Calculated properties

compound & system & method & remark & ²⁷Al isotropic hyperfine coupling constant [MHz] & ²⁷Al anisotropic hyperfine constant b (A∥ = a + 2b) [MHz] \\
\hline
AlN & Na substituting for Al ($\mathrm{Na_{Al}}$), charge 0, spin 1, about Cs symmetry, nucleus: Al with 4 N at 1.87 to 1.91 Å, 1.91 Å from the atom with the most spin, mean of 2 alike & DD-PBE0 on HSE06 geometries & the isotropic part lacks core polarization & -12.0 & 0.53 \\
α-Al$_{2}$O$_{3}$ & Be substituting for Al ($\mathrm{Be_{Al}}$), charge +1, spin 1, about C1 symmetry, nucleus: Al with 6 O at 1.84 to 2.02 Å, 1.98 Å from the atom with the most spin & r²SCAN on HSE06 geometries & the isotropic part lacks core polarization & -11.4 & -0.29 \\